When EuCu4P3 (europium copper phosphide) in P4/mmm is calculated with r²SCAN+rVV10, the density ρ is 7.04 g/cm3, the energy relative to competing phases is -10 meV per atom, the atomisation energy per atom is 4.24 eV atom⁻¹ and the density of states at the Fermi level is 0.30 per eV per atom.